{"formula": "AgNi", "sg": "Pm3̄m, cubic", "xc": "EAM (force field)", "energy relative to the P4/mmm structure [meV/atom]": 25.08}
{"formula": "KMgLaWO6", "sg": "F-43m", "xc": "PBE", "volume [Å³ per atom]": 13}
{"formula": "Co3Pt2Ni3", "sg": "P-4m2", "case": "+1.6% biaxial strain in the (001) plane, other dimensions held", "xc": "SevenNet-l3i5 (machine-learned potential)", "energy relative to the unstrained cell [meV/atom]": 9.126, "mean in-plane stress, positive in tension [GPa]": 7.167}
{"formula": "Ni₂Pd₂GeSi₃", "sg": "Pm, monoclinic", "xc": "WC", "volume [Å³ per atom]": 14}